Simulation summary

Formula  Case  Functional  Remark  Result
solid Ga(thf)Cl3  molecular crystal, space group P21/m, 2 formula units per primitive cell  PBE0-D4//rev-vdW-DF2  the same calculation in rev-vdW-DF2 missed its lab check on differences between like compounds; melting and decomposition are ignored; this method overstates metal-organics' vapor pressures, on average over tenfold  common logarithm of the equilibrium vapor pressure in Pa at 25 °C -0.5; common logarithm of the equilibrium vapor pressure in Pa at 50 °C 0.7; common logarithm of the equilibrium vapor pressure in Pa at 100 °C 2.6; common logarithm of the equilibrium vapor pressure in Pa at 150 °C 4.0; T_sub at a vapor pressure of 1 Torr 360 K
Ru(C6H4F3S)(C5H5) in the solid state  molecular solid, space group: P-1, formula units per primitive cell: 2  r²SCAN+rVV10//rev-vdW-DF2  the same calculation in rev-vdW-DF2 missed its lab check on differences between like compounds; melting and decomposition are ignored  common logarithm of the equilibrium vapor pressure in Pa at 25 °C -1.2; common logarithm of the equilibrium vapor pressure in Pa at 75 °C 1.3; common logarithm of the equilibrium vapor pressure in Pa at 125 °C 3.1; T_sub at a vapor pressure of 1 Torr 369 K
solid Zr(C8H13O3)4 (C8H13O3 has SMILES CC([O-])=CC(=O)OC(C)(C)C)  molecular crystal, space group I41/a, 2 formula units per primitive cell  rev-vdW-DF2  this method missed its lab check on differences between like compounds; melting and decomposition are ignored; this method overstates metal-organics' vapor pressures, on average over tenfold; a very soft mode may overstate the entropy and pressure; this functional's sublimation energies depend on the pseudopotentials  common logarithm of the equilibrium vapor pressure in Pa at 25 °C -12.0; common logarithm of the equilibrium vapor pressure in Pa at 200 °C 0.5; common logarithm of the equilibrium vapor pressure in Pa at 250 °C 2.5; common logarithm of the equilibrium vapor pressure in Pa at 300 °C 4.2; T_sub at a vapor pressure of 1 Torr 512 K
GeH4 in the solid state  molecular solid, space group P212121, 4 formula units in the primitive cell  PBE0-D4//rev-vdW-DF2  the same calculation in rev-vdW-DF2 missed its lab check on differences between like compounds; melting and decomposition are ignored  common logarithm of the equilibrium vapor pressure in Pa at -175 °C 0.7; common logarithm of the equilibrium vapor pressure in Pa at -125 °C 4.3; common logarithm of the equilibrium vapor pressure in Pa at 25 °C 7.6; T_sub at a vapor pressure of 1 Torr 113 K
solid Mo(C5H4tBu)2Cl2  molecular crystal, space group P21  rev-vdW-DF2  this method missed its lab check on differences between like compounds; melting and decomposition are ignored; this method overstates metal-organics' vapor pressures, on average over tenfold; this functional's sublimation energies depend on the pseudopotentials  common logarithm of the equilibrium vapor pressure in Pa at 25 °C -10.3; common logarithm of the equilibrium vapor pressure in Pa at 225 °C 0.6; common logarithm of the equilibrium vapor pressure in Pa at 275 °C 2.0; common logarithm of the equilibrium vapor pressure in Pa at 325 °C 3.3; T_sub at a vapor pressure of 1 Torr 551 K
solid C2H8ClNOSi (SMILES C[N+]1(C)O[SiH2-]1Cl)  molecular solid, space group: P-1, formula units per primitive cell: 2  PBE0-D4//rev-vdW-DF2  the same calculation in rev-vdW-DF2 missed its lab check on differences between like compounds; melting and decomposition are ignored; the molecule's bonding changes as it leaves the crystal  common logarithm of the equilibrium vapor pressure in Pa at -50 °C 1.6; common logarithm of the equilibrium vapor pressure in Pa at 0 °C 4.1; common logarithm of the equilibrium vapor pressure in Pa at 25 °C 5.0; common logarithm of the equilibrium vapor pressure in Pa at 50 °C 5.7; T_sub at a vapor pressure of 1 Torr 232 K
solid Zn(C9H16NO2)2 (C9H16NO2 has SMILES COCCCN=C(C)C=C(C)[O-])  molecular solid, space group: P2/c, formula units per primitive cell: 2  r²SCAN-D4//rev-vdW-DF2  the same calculation in rev-vdW-DF2 missed its lab check on differences between like compounds; melting and decomposition are ignored; this method overstates metal-organics' vapor pressures, on average over tenfold; a very soft mode may overstate the entropy and pressure  common logarithm of the equilibrium vapor pressure in Pa at 25 °C -5.1; common logarithm of the equilibrium vapor pressure in Pa at 125 °C 1.7; common logarithm of the equilibrium vapor pressure in Pa at 175 °C 3.9; common logarithm of the equilibrium vapor pressure in Pa at 225 °C 5.7; T_sub at a vapor pressure of 1 Torr 408 K
Fe(CO)5 in the solid state  molecular solid, space group: C2/c, formula units per primitive cell: 2  PBE0-D4//rev-vdW-DF2  the same calculation in rev-vdW-DF2 missed its lab check on differences between like compounds; melting and decomposition are ignored; this method overstates metal-organics' vapor pressures, on average over tenfold  common logarithm of the equilibrium vapor pressure in Pa at -100 °C -2.4; common logarithm of the equilibrium vapor pressure in Pa at -50 °C 1.4; common logarithm of the equilibrium vapor pressure in Pa at 0 °C 3.8; common logarithm of the equilibrium vapor pressure in Pa at 25 °C 4.7; T_sub at a vapor pressure of 1 Torr 236 K